- lithium tantalate (#63): PBEsol calculated band gap 3.70 eV [measured: LiTaO3 (R3c): band gap 4.7 eV]
- Ag₂AuSn (#156), point defect Cd_Ag (next to 9 Ag and 3 Sn), 12.5% Cd-doped: PBEsol a-axis lattice constant 3.062 Å, lattice parameter c 9.430 Å, average distance from the dopant site to its 12 nearest neighbors 3.046 Å, relative variation of the volume per atom 1.740 %
- TaPbSe₂(112̄0) slab (#187), film thickness 8.5 Å: PW91 work function Φ 4.15 eV
- MgHfN₂(110) slab (#122), film thickness 6.9 Å: PBE E_vac − E_CBM 2.69 eV